Simulation summary

| Crystal | Symmetry | Case | Method | Remark | Result |
|---|---|---|---|---|---|
| Cu₃Pt | Pm3̄m | -1% biaxial strain in the (110) plane | HSE06 | - | DOS within ~0.2 eV of E_F 0.256 states/eV per atom; strain energy 2.304 meV per atom; average in-plane normal stress (+ tensile, − compressive) -2.834 GPa |
| Hg₃Se₄Sn | I4̄2m | +2% uniaxial strain along [100], other dimensions held | MS-PBEl | - | theoretical E_gap 0.3 eV |
| CrMn₈Ti₆V | I4/mmm | - | SCAN+rVV10 | doubtful: it includes the strain energy of another functional's geometry | enthalpy of formation -0.1 eV/atom |
| Al2NiCu2 | I4/mmm | - | r2SCAN | - | DOS within ~0.2 eV of E_F 0.289 states/eV per atom |
| Sc2MnPt9 | I4/mmm | I4/mmm order with 56% unlike pairs | PBEsol+DMFT | - | largest persistent d-electron local moment in the paramagnet 3.992 μ_B; maximum short-time (τ = 0) d-shell moment 4.087 μ_B |
| Br₆Rb₂U | Fm3̄m | +4.5% biaxial strain in the (001) plane, other dimensions held | r2SCAN | doubtful | DOS within ~0.2 eV of E_F 0.938 states/eV per atom; spin polarization near E_F 100 % |
| OPSe | I4/mmm | - | PBEsol | - | DOS within ~0.2 eV of E_F 0.164 states/eV per atom |
| ordered Sn₀.₇₅Ge₀.₂₅O₂ | Pmmm | -0.5% biaxial strain in the (010) plane | HSE06@PBE | - | theoretical min. direct gap 2.710 eV |
| C₁₀H₁₀Cl₂CdN₆O₂ | P1̄ | +1.2% biaxial strain in the (001) plane | LDA | - | theoretical min. direct gap 2.451 eV |
| Br₆InPbSc | P312 | - | PBEsol | - | directionally averaged hole effective mass (harmonic mean) 1.457 m_e; shear modulus (VRH average) 4.94 GPa; E_VRH 13.48 GPa; c11 30.42 GPa; c12 21.71 GPa |
| MnSb₂Ti | P3̄m1 | spins up-up-down | PBEsol | - | magnetization M 0.3 μ_B/atom |
| WSe₂ (tungsten(IV) selenide) | Pa3̄ | at 8 GPa | GFN1-xTB (tight binding) | - | DOS within ~0.4 eV of E_F 1.256 states/eV per atom; enthalpy difference with respect to the P6̄m2 structure 355.6 meV per atom |
| ordered Ta₀.₂₅Nb₀.₇₅B | Pm3̄m | - | r2SCAN+D3(BJ) | - | DOS within ~0.2 eV of E_F 0.205 states/eV per atom |
| Ti2CuAl2 | I4mm | +2% biaxial strain in the (001) plane | HSE06 | - | DOS within ~0.2 eV of E_F 0.389 states/eV per atom |
| Co2PdCu2 | C2/m | - | PBEsol | - | enthalpy of formation 0.1 eV/atom |
| Co4Ga3Al | R-3m | at 3 GPa | r2SCAN | - | volumetric strain -1.427 % |